Relaxed structures from a DFT study of a neutral Te atom on Si's site in clean Si(001)-2×1, with its top layer of Sb

They can include metastable forms and reference structures, such as a clean host or a free molecule. Learned potentials proposed many of the starting structures, and made any amorphous part.

A slab (H32Sb16Si207Te), relaxed in r2SCAN+rVV10 with the first 64 atoms held:
256
Lattice="15.3748 0 0 0 15.3748 0 0 0 32.5" pbc="T T F"
H 1.133 1.922 6
H 2.711 1.922 6
H 4.977 1.922 6
H 6.554 1.922 6
H 8.82 1.922 6
H 10.398 1.922 6
H 12.664 1.922 6
H 14.242 1.922 6
H 1.133 5.766 6
H 2.711 5.766 6
H 4.977 5.766 6
H 6.554 5.766 6
H 8.82 5.766 6
H 10.398 5.766 6
H 12.664 5.766 6
H 14.242 5.766 6
H 1.133 9.609 6
H 2.711 9.609 6
H 4.977 9.609 6
H 6.554 9.609 6
H 8.82 9.609 6
H 10.398 9.609 6
H 12.664 9.609 6
H 14.242 9.609 6
H 1.133 13.453 6
H 2.711 13.453 6
H 4.977 13.453 6
H 6.554 13.453 6
H 8.82 13.453 6
H 10.398 13.453 6
H 12.664 13.453 6
H 14.242 13.453 6
Si 0 1.922 6.968
Si 3.844 1.922 6.968
Si 7.687 1.922 6.968
Si 11.531 1.922 6.968
Si 0 5.766 6.968
Si 3.844 5.766 6.968
Si 7.687 5.766 6.968
Si 11.531 5.766 6.968
Si 0 9.609 6.968
Si 3.844 9.609 6.968
Si 7.687 9.609 6.968
Si 11.531 9.609 6.968
Si 0 13.453 6.968
Si 3.844 13.453 6.968
Si 7.687 13.453 6.968
Si 11.531 13.453 6.968
Si 0 0 8.327
Si 3.844 0 8.327
Si 7.687 0 8.327
Si 11.531 0 8.327
Si 0 3.844 8.327
Si 3.844 3.844 8.327
Si 7.687 3.844 8.327
Si 11.531 3.844 8.327
Si 0 7.687 8.327
Si 3.844 7.687 8.327
Si 7.687 7.687 8.327
Si 11.531 7.687 8.327
Si 0 11.531 8.327
Si 3.844 11.531 8.327
Si 7.687 11.531 8.327
Si 11.531 11.531 8.327
Si 1.922 -0.001 9.683
Si 5.766 0 9.686
Si 9.609 0 9.682
Si 13.452 0.002 9.685
Si 1.922 3.843 9.683
Si 5.766 3.844 9.687
Si 9.609 3.843 9.682
Si 13.453 3.843 9.687
Si 1.922 7.688 9.683
Si 5.766 7.687 9.687
Si 9.609 7.687 9.682
Si 13.453 7.688 9.687
Si 1.922 11.532 9.683
Si 5.766 11.531 9.686
Si 9.609 11.531 9.682
Si 13.452 11.53 9.685
Si 1.922 1.921 11.04
Si 5.768 1.922 11.047
Si 9.61 1.922 11.038
Si 13.452 1.921 11.048
Si 1.922 5.766 11.039
Si 5.767 5.765 11.047
Si 9.61 5.765 11.038
Si 13.452 5.765 11.046
Si 1.922 9.61 11.04
Si 5.768 9.609 11.047
Si 9.61 9.609 11.038
Si 13.452 9.61 11.048
Si 1.921 13.453 11.041
Si 5.767 13.453 11.046
Si 9.609 13.453 11.037
Si 13.448 13.453 11.039
Si 0.005 1.92 12.403
Si 3.842 1.921 12.401
Si 7.694 1.921 12.402
Si 11.525 1.921 12.404
Si 0.004 5.766 12.401
Si 3.84 5.766 12.401
Si 7.695 5.765 12.402
Si 11.526 5.765 12.402
Si 0.005 9.611 12.403
Si 3.842 9.61 12.401
Si 7.694 9.61 12.402
Si 11.525 9.609 12.404
Si 3.843 13.453 12.401
Si 7.694 13.453 12.402
Si 11.526 13.452 12.399
Si 15.37 13.454 12.393
Si 3.843 -0.001 13.761
Si 7.698 -0.001 13.762
Si 0.006 3.844 13.76
Si 3.839 3.843 13.76
Si 7.7 3.844 13.761
Si 11.522 3.844 13.763
Si 0.005 7.688 13.76
Si 3.838 7.688 13.76
Si 7.7 7.687 13.761
Si 11.522 7.686 13.763
Si 0.001 11.538 13.756
Si 3.843 11.531 13.76
Si 7.699 11.532 13.762
Si 11.523 11.533 13.761
Si 0.001 15.369 13.758
Si 11.522 15.372 13.76
Si 5.773 -0.001 15.109
Si 13.448 0.002 15.107
Si 1.922 3.841 15.13
Si 5.77 3.842 15.102
Si 9.61 3.843 15.143
Si 13.451 3.844 15.105
Si 1.922 7.691 15.13
Si 5.77 7.689 15.102
Si 9.61 7.686 15.142
Si 13.451 7.686 15.105
Si 1.92 11.544 15.12
Si 5.773 11.532 15.108
Si 9.611 11.534 15.14
Si 13.449 11.529 15.106
Si 1.921 15.362 15.122
Si 9.611 15.371 15.139
Si 1.91 1.906 16.477
Si 5.776 1.924 16.458
Si 9.617 1.917 16.505
Si 13.443 1.926 16.461
Si 1.92 5.766 16.493
Si 5.772 5.765 16.451
Si 9.612 5.765 16.513
Si 13.447 5.765 16.459
Si 1.908 9.627 16.475
Si 5.775 9.607 16.458
Si 9.617 9.611 16.504
Si 13.443 9.605 16.461
Si 1.945 13.452 16.505
Si 5.779 13.453 16.466
Si 9.611 13.453 16.512
Si 13.455 13.453 16.455
Si 3.857 1.899 17.805
Si 7.675 1.916 17.845
Si 15.349 1.915 17.826
Si 3.871 5.767 17.822
Si 7.661 5.764 17.848
Si 15.35 5.765 17.832
Si 3.854 9.636 17.802
Si 7.674 9.612 17.845
Si 15.348 9.615 17.826
Si 11.56 13.453 17.842
Si 15.366 13.452 17.82
Si 11.552 1.931 17.859
Si 11.556 5.765 17.854
Si 11.552 9.598 17.858
Si 3.893 13.454 17.86
Si 7.669 13.452 17.861
Si 3.835 3.819 19.145
Si 3.833 7.716 19.14
Si 3.911 0.013 19.215
Si 7.668 0.005 19.221
Si 11.578 -0.001 19.202
Si 7.686 3.84 19.203
Si 15.328 3.837 19.182
Si 11.549 3.856 19.23
Si 7.685 7.688 19.204
Si 11.549 7.674 19.231
Si 15.328 7.693 19.181
Si 3.907 11.521 19.214
Si 7.665 11.523 19.22
Si 11.575 11.531 19.201
Si 15.354 11.538 19.182
Si 15.356 15.366 19.181
Si 1.937 0 20.469
Si 9.628 0.01 20.5
Si 5.727 3.647 20.492
Si 1.909 3.829 20.465
Si 1.91 7.703 20.464
Si 5.722 7.886 20.486
Si 1.935 11.531 20.469
Si 9.626 11.518 20.499
Si 13.459 3.838 20.631
Si 9.606 3.876 20.559
Si 9.605 7.652 20.561
Si 13.459 7.692 20.631
Si 13.475 11.546 20.613
Si 13.478 15.357 20.613
Si 5.796 0.015 20.675
Si 5.791 11.517 20.673
Si 1.937 1.918 21.803
Si 9.638 1.929 21.843
Si 1.873 5.767 21.764
Si 1.935 9.613 21.803
Si 9.635 9.599 21.843
Si 1.937 13.453 21.795
Si 9.625 13.451 21.808
Si 13.486 1.894 21.995
Si 9.621 5.763 21.974
Si 13.471 5.764 22.01
Si 13.483 9.635 21.996
Si 5.786 13.453 22.047
Si 13.468 13.452 22.027
Si 5.819 1.923 22.112
Te 5.788 5.769 22.061
Si 5.813 9.608 22.108
Si 0.117 1.914 23.247
Si 0.091 5.766 23.248
Si 0.114 9.619 23.247
Si 3.742 1.933 23.273
Si 11.496 1.902 23.251
Si 11.521 5.763 23.312
Si 3.739 9.597 23.274
Si 11.493 9.623 23.251
Si 0.125 13.453 23.252
Si 3.747 13.454 23.256
Si 7.817 13.451 23.267
Si 11.44 13.45 23.262
Si 7.874 1.988 23.36
Si 3.506 5.768 23.372
Si 7.867 9.539 23.356
Si 8.093 5.756 23.746
Sb 0.456 0 24.938
Sb 0.369 3.836 24.937
Sb 0.358 7.697 24.936
Sb 0.459 11.533 24.938
Sb 3.406 11.534 24.943
Sb 11.11 11.531 24.947
Sb 3.405 15.373 24.944
Sb 11.113 15.37 24.947
Sb 3.35 3.816 24.999
Sb 11.445 3.789 24.969
Sb 3.343 7.717 25.002
Sb 11.432 7.736 24.971
Sb 8.163 11.538 24.96
Sb 8.167 15.361 24.963
Sb 8.484 3.753 25.214
Sb 8.47 7.768 25.207

A slab (H32Sb16Si207Te), relaxed in r2SCAN+rVV10 with the first 64 atoms held:
256
Lattice="15.3748 0 0 0 15.3748 0 0 0 32.5" pbc="T T F"
H 1.133 1.922 6
H 2.711 1.922 6
H 4.977 1.922 6
H 6.554 1.922 6
H 8.82 1.922 6
H 10.398 1.922 6
H 12.664 1.922 6
H 14.242 1.922 6
H 1.133 5.766 6
H 2.711 5.766 6
H 4.977 5.766 6
H 6.554 5.766 6
H 8.82 5.766 6
H 10.398 5.766 6
H 12.664 5.766 6
H 14.242 5.766 6
H 1.133 9.609 6
H 2.711 9.609 6
H 4.977 9.609 6
H 6.554 9.609 6
H 8.82 9.609 6
H 10.398 9.609 6
H 12.664 9.609 6
H 14.242 9.609 6
H 1.133 13.453 6
H 2.711 13.453 6
H 4.977 13.453 6
H 6.554 13.453 6
H 8.82 13.453 6
H 10.398 13.453 6
H 12.664 13.453 6
H 14.242 13.453 6
Si 0 1.922 6.968
Si 3.844 1.922 6.968
Si 7.687 1.922 6.968
Si 11.531 1.922 6.968
Si 0 5.766 6.968
Si 3.844 5.766 6.968
Si 7.687 5.766 6.968
Si 11.531 5.766 6.968
Si 0 9.609 6.968
Si 3.844 9.609 6.968
Si 7.687 9.609 6.968
Si 11.531 9.609 6.968
Si 0 13.453 6.968
Si 3.844 13.453 6.968
Si 7.687 13.453 6.968
Si 11.531 13.453 6.968
Si 0 0 8.327
Si 3.844 0 8.327
Si 7.687 0 8.327
Si 11.531 0 8.327
Si 0 3.844 8.327
Si 3.844 3.844 8.327
Si 7.687 3.844 8.327
Si 11.531 3.844 8.327
Si 0 7.687 8.327
Si 3.844 7.687 8.327
Si 7.687 7.687 8.327
Si 11.531 7.687 8.327
Si 0 11.531 8.327
Si 3.844 11.531 8.327
Si 7.687 11.531 8.327
Si 11.531 11.531 8.327
Si 1.922 0 9.681
Si 5.765 0 9.687
Si 9.609 0 9.681
Si 13.453 0 9.687
Si 1.922 3.843 9.682
Si 5.765 3.844 9.687
Si 9.609 3.843 9.681
Si 13.453 3.843 9.688
Si 1.922 7.688 9.682
Si 5.766 7.688 9.687
Si 9.609 7.688 9.681
Si 13.453 7.688 9.688
Si 1.922 11.531 9.681
Si 5.765 11.531 9.687
Si 9.609 11.531 9.681
Si 13.453 11.531 9.687
Si 1.922 1.921 11.039
Si 5.765 1.922 11.048
Si 9.608 1.921 11.038
Si 13.454 1.921 11.049
Si 1.922 5.766 11.037
Si 5.765 5.766 11.048
Si 9.608 5.766 11.037
Si 13.454 5.766 11.048
Si 1.922 9.61 11.039
Si 5.765 9.609 11.048
Si 9.609 9.61 11.038
Si 13.454 9.61 11.049
Si 1.923 13.453 11.035
Si 5.765 13.453 11.047
Si 9.608 13.453 11.036
Si 13.454 13.453 11.048
Si 0.007 1.92 12.404
Si 3.838 1.921 12.403
Si 7.692 1.921 12.402
Si 11.524 1.92 12.401
Si 0.008 5.766 12.402
Si 3.838 5.766 12.402
Si 7.693 5.766 12.401
Si 11.524 5.766 12.4
Si 0.007 9.611 12.404
Si 3.838 9.61 12.403
Si 7.693 9.61 12.402
Si 11.524 9.611 12.401
Si 0.009 13.453 12.399
Si 3.837 13.453 12.4
Si 7.692 13.453 12.401
Si 11.524 13.453 12.397
Si 7.694 -0.001 13.761
Si 0.013 3.843 13.761
Si 3.834 3.844 13.762
Si 7.694 3.843 13.76
Si 11.521 3.843 13.758
Si 0.013 7.688 13.761
Si 3.835 7.687 13.762
Si 7.694 7.688 13.76
Si 11.521 7.688 13.758
Si 0.013 11.535 13.762
Si 3.834 11.533 13.761
Si 7.694 11.532 13.761
Si 11.52 11.535 13.759
Si 0.013 15.371 13.762
Si 3.834 15.373 13.761
Si 11.52 15.372 13.759
Si 1.924 3.843 15.143
Si 5.765 3.844 15.102
Si 9.608 3.841 15.136
Si 13.454 3.841 15.095
Si 1.924 7.688 15.143
Si 5.765 7.687 15.102
Si 9.608 7.69 15.136
Si 13.454 7.69 15.095
Si 1.926 11.533 15.143
Si 5.764 11.535 15.102
Si 9.608 11.536 15.138
Si 13.452 11.54 15.095
Si 1.925 15.373 15.144
Si 5.764 15.371 15.102
Si 9.607 15.37 15.138
Si 13.452 15.366 15.095
Si 5.757 1.919 16.45
Si 13.457 1.914 16.438
Si 13.46 5.766 16.442
Si 5.757 9.612 16.45
Si 13.457 9.617 16.438
Si 1.927 1.921 16.51
Si 9.606 1.918 16.502
Si 1.928 5.766 16.511
Si 5.762 5.766 16.455
Si 9.604 5.766 16.5
Si 1.927 9.61 16.51
Si 9.606 9.613 16.502
Si 1.928 13.453 16.514
Si 5.765 13.453 16.46
Si 9.604 13.453 16.514
Si 13.449 13.453 16.459
Si 7.652 1.91 17.83
Si 11.564 1.906 17.821
Si 15.343 1.914 17.83
Si 7.658 5.766 17.839
Si 11.562 5.766 17.819
Si 15.347 5.766 17.835
Si 7.652 9.621 17.83
Si 11.564 9.624 17.821
Si 15.344 9.617 17.83
Si 11.552 13.453 17.848
Si 15.348 13.452 17.839
Si 3.874 1.927 17.85
Si 3.876 5.765 17.852
Si 3.874 9.604 17.851
Si 3.877 13.453 17.854
Si 7.655 13.453 17.852
Si 3.889 0.005 19.21
Si 7.639 0.003 19.211
Si 11.567 0.003 19.207
Si 3.896 3.848 19.217
Si 7.617 3.834 19.186
Si 11.61 3.837 19.165
Si 15.338 3.836 19.183
Si 3.896 7.683 19.216
Si 7.616 7.698 19.187
Si 11.61 7.694 19.165
Si 15.338 7.695 19.183
Si 3.89 11.526 19.211
Si 7.639 11.529 19.211
Si 11.568 11.528 19.206
Si 15.336 11.532 19.197
Si 15.335 15.373 19.197
Si 9.626 3.728 20.372
Si 9.626 7.803 20.374
Si 1.922 0.004 20.477
Si 9.602 0.008 20.485
Si 1.915 3.841 20.468
Si 1.915 7.69 20.468
Si 1.922 11.526 20.478
Si 9.603 11.523 20.485
Si 13.463 3.828 20.632
Si 13.464 7.703 20.633
Si 13.455 11.535 20.637
Si 13.454 15.371 20.637
Si 5.765 0.01 20.664
Si 5.771 3.858 20.677
Si 5.771 7.674 20.677
Si 5.766 11.522 20.664
Si 1.919 1.926 21.805
Si 9.592 1.919 21.847
Si 1.846 5.765 21.781
Si 1.92 9.604 21.806
Si 9.593 9.613 21.847
Si 1.922 13.453 21.798
Si 9.607 13.453 21.801
Te 9.368 5.766 21.911
Si 13.456 1.912 22.032
Si 13.449 5.765 21.996
Si 13.457 9.62 22.032
Si 5.763 13.454 22.045
Si 13.453 13.453 22.036
Si 5.762 1.933 22.066
Si 5.751 5.766 22.092
Si 5.763 9.599 22.066
Si 3.665 5.764 23.203
Si 0.106 1.927 23.261
Si 3.721 1.941 23.278
Si 11.434 1.937 23.268
Si 7.778 1.992 23.322
Si 0.065 5.766 23.266
Si 11.513 5.765 23.34
Si 7.779 9.541 23.321
Si 0.106 9.604 23.262
Si 3.723 9.588 23.279
Si 11.435 9.596 23.268
Si 0.112 13.452 23.257
Si 3.727 13.453 23.266
Si 7.799 13.454 23.258
Si 11.419 13.453 23.257
Si 6.682 5.769 24.293
Sb 0.438 0.001 24.94
Sb 3.385 0.005 24.946
Sb 8.139 0.009 24.938
Sb 11.084 0.004 24.94
Sb 0.414 3.845 24.944
Sb 3.39 3.888 24.941
Sb 3.396 7.639 24.941
Sb 0.413 7.686 24.945
Sb 0.44 11.53 24.941
Sb 3.387 11.525 24.946
Sb 8.135 11.525 24.938
Sb 11.083 11.529 24.941
Sb 11.137 3.837 24.969
Sb 11.14 7.694 24.968
Sb 8.131 7.732 25.148
Sb 8.125 3.801 25.151

A slab (H32Sb16Si207Te), relaxed in r2SCAN+rVV10 with the first 64 atoms held:
256
Lattice="15.3748 0 0 0 15.3748 0 0 0 32.5" pbc="T T F"
H 1.133 1.922 6
H 2.711 1.922 6
H 4.977 1.922 6
H 6.554 1.922 6
H 8.82 1.922 6
H 10.398 1.922 6
H 12.664 1.922 6
H 14.242 1.922 6
H 1.133 5.766 6
H 2.711 5.766 6
H 4.977 5.766 6
H 6.554 5.766 6
H 8.82 5.766 6
H 10.398 5.766 6
H 12.664 5.766 6
H 14.242 5.766 6
H 1.133 9.609 6
H 2.711 9.609 6
H 4.977 9.609 6
H 6.554 9.609 6
H 8.82 9.609 6
H 10.398 9.609 6
H 12.664 9.609 6
H 14.242 9.609 6
H 1.133 13.453 6
H 2.711 13.453 6
H 4.977 13.453 6
H 6.554 13.453 6
H 8.82 13.453 6
H 10.398 13.453 6
H 12.664 13.453 6
H 14.242 13.453 6
Si 0 1.922 6.968
Si 3.844 1.922 6.968
Si 7.687 1.922 6.968
Si 11.531 1.922 6.968
Si 0 5.766 6.968
Si 3.844 5.766 6.968
Si 7.687 5.766 6.968
Si 11.531 5.766 6.968
Si 0 9.609 6.968
Si 3.844 9.609 6.968
Si 7.687 9.609 6.968
Si 11.531 9.609 6.968
Si 0 13.453 6.968
Si 3.844 13.453 6.968
Si 7.687 13.453 6.968
Si 11.531 13.453 6.968
Si 0 0 8.327
Si 3.844 0 8.327
Si 7.687 0 8.327
Si 11.531 0 8.327
Si 0 3.844 8.327
Si 3.844 3.844 8.327
Si 7.687 3.844 8.327
Si 11.531 3.844 8.327
Si 0 7.687 8.327
Si 3.844 7.687 8.327
Si 7.687 7.687 8.327
Si 11.531 7.687 8.327
Si 0 11.531 8.327
Si 3.844 11.531 8.327
Si 7.687 11.531 8.327
Si 11.531 11.531 8.327
Si 1.922 0 9.681
Si 5.766 0 9.685
Si 9.609 0 9.681
Si 13.452 0.002 9.679
Si 1.922 3.842 9.682
Si 5.766 3.842 9.687
Si 9.609 3.842 9.682
Si 13.453 3.843 9.687
Si 1.922 7.687 9.683
Si 5.766 7.687 9.688
Si 9.609 7.687 9.683
Si 13.453 7.687 9.687
Si 1.922 11.532 9.682
Si 5.766 11.532 9.687
Si 9.61 11.531 9.682
Si 13.453 11.532 9.687
Si 1.922 1.921 11.04
Si 5.766 1.92 11.048
Si 9.61 1.92 11.04
Si 13.453 1.919 11.043
Si 1.922 5.764 11.039
Si 5.766 5.764 11.048
Si 9.61 5.764 11.039
Si 13.453 5.765 11.049
Si 1.922 9.609 11.039
Si 5.766 9.61 11.048
Si 9.61 9.609 11.039
Si 13.453 9.609 11.047
Si 1.921 13.454 11.039
Si 5.765 13.455 11.047
Si 9.61 13.454 11.039
Si 13.452 13.46 11.039
Si 0.002 1.917 12.399
Si 3.839 1.919 12.404
Si 7.693 1.919 12.404
Si 11.529 1.918 12.4
Si 0.005 5.763 12.403
Si 3.839 5.762 12.403
Si 7.693 5.762 12.402
Si 11.526 5.764 12.404
Si 0.005 9.609 12.402
Si 3.839 9.609 12.402
Si 7.693 9.609 12.402
Si 11.527 9.609 12.403
Si -0.001 13.46 12.395
Si 3.838 13.455 12.402
Si 7.693 13.456 12.402
Si 11.53 13.459 12.397
Si 15.373 11.54 13.747
Si 0.01 0 13.765
Si 3.837 0 13.766
Si 7.696 -0.001 13.766
Si 11.522 0 13.766
Si 0.004 3.836 13.756
Si 3.835 3.84 13.762
Si 7.698 3.84 13.762
Si 11.527 3.837 13.758
Si 0.01 7.686 13.762
Si 3.834 7.686 13.759
Si 7.698 7.686 13.758
Si 11.523 7.686 13.763
Si 3.833 11.534 13.758
Si 7.698 11.534 13.757
Si 11.53 11.538 13.751
Si 1.925 0.001 15.146
Si 5.767 0 15.109
Si 9.608 0 15.146
Si 1.916 3.831 15.131
Si 5.767 3.837 15.104
Si 9.616 3.831 15.134
Si 13.454 3.839 15.105
Si 1.924 7.685 15.141
Si 5.766 7.684 15.097
Si 9.607 7.684 15.141
Si 13.454 7.683 15.106
Si 1.907 11.548 15.117
Si 5.766 11.537 15.097
Si 9.62 11.544 15.122
Si 13.453 11.528 15.102
Si 13.454 15.372 15.106
Si 5.766 9.612 16.438
Si 1.928 1.921 16.517
Si 5.768 1.922 16.466
Si 9.607 1.919 16.518
Si 13.455 1.919 16.459
Si 1.912 5.752 16.497
Si 5.767 5.76 16.45
Si 9.621 5.754 16.5
Si 13.455 5.76 16.46
Si 1.903 9.628 16.478
Si 9.624 9.622 16.485
Si 13.453 9.605 16.458
Si 13.455 13.447 16.456
Si 1.925 13.453 16.508
Si 5.767 13.451 16.461
Si 9.609 13.451 16.51
Si 11.56 1.916 17.846
Si 15.35 1.918 17.845
Si 3.862 5.729 17.813
Si 7.669 5.727 17.819
Si 11.56 5.756 17.848
Si 15.35 5.758 17.847
Si 7.674 9.649 17.799
Si 11.557 9.602 17.845
Si 15.35 9.604 17.843
Si 3.852 9.658 17.786
Si 11.56 13.445 17.84
Si 15.35 13.445 17.841
Si 3.875 13.459 17.849
Si 7.659 13.457 17.849
Si 3.88 1.923 17.859
Si 7.656 1.921 17.858
Si 3.664 7.71 19.009
Si 7.852 7.699 19.038
Si 3.894 0 19.219
Si 3.9 3.844 19.227
Si 7.638 3.84 19.227
Si 11.574 3.836 19.209
Si 15.338 3.838 19.208
Si 11.579 7.677 19.206
Si 15.327 7.68 19.205
Si 3.887 11.532 19.204
Si 7.65 11.531 19.208
Si 11.576 11.523 19.202
Si 15.335 11.524 19.201
Si 7.643 15.371 19.22
Si 11.57 15.366 19.198
Si 15.341 15.366 19.198
Si 1.926 3.834 20.486
Si 9.613 3.831 20.488
Si 1.894 7.674 20.503
Si 9.641 7.669 20.512
Si 1.924 11.522 20.477
Si 9.614 11.521 20.479
Si 1.924 15.369 20.482
Si 9.613 15.367 20.483
Si 13.456 3.834 20.648
Si 13.454 7.681 20.639
Si 13.456 11.522 20.645
Si 13.456 15.36 20.628
Si 5.77 3.795 20.695
Te 5.757 7.614 20.705
Si 5.767 11.54 20.652
Si 5.77 15.361 20.678
Si 1.923 1.913 21.815
Si 9.618 1.91 21.816
Si 1.938 5.745 21.828
Si 9.606 5.739 21.836
Si 1.931 9.605 21.812
Si 9.612 9.604 21.815
Si 1.922 13.443 21.803
Si 9.613 13.441 21.805
Si 13.458 1.897 22.023
Si 13.459 5.764 22.033
Si 13.457 9.597 22.035
Si 13.456 13.446 22.031
Si 5.771 1.9 22.092
Si 5.768 13.438 22.062
Si 5.774 9.805 22.238
Si 5.778 5.381 22.42
Si 0.099 1.903 23.257
Si 3.718 1.923 23.295
Si 7.824 1.921 23.299
Si 11.443 1.899 23.258
Si 11.441 5.744 23.274
Si 0.106 5.75 23.269
Si 0.111 9.596 23.266
Si 3.699 9.604 23.327
Si 7.845 9.6 23.33
Si 11.432 9.594 23.269
Si 0.107 13.444 23.257
Si 3.724 13.433 23.273
Si 7.812 13.431 23.275
Si 11.429 13.441 23.257
Si 3.684 5.707 23.379
Si 7.863 5.701 23.389
Sb 0.405 11.526 24.949
Sb 0.438 15.36 24.946
Sb 11.101 15.356 24.947
Sb 0.334 3.814 24.957
Sb 3.284 3.789 25.032
Sb 8.266 3.781 25.042
Sb 11.213 3.806 24.962
Sb 0.421 7.676 24.958
Sb 3.374 7.678 25.007
Sb 8.173 7.674 25.011
Sb 11.127 7.672 24.96
Sb 3.349 11.54 24.987
Sb 8.188 11.537 24.989
Sb 11.134 11.526 24.951
Sb 3.385 15.355 24.956
Sb 8.155 15.352 24.958
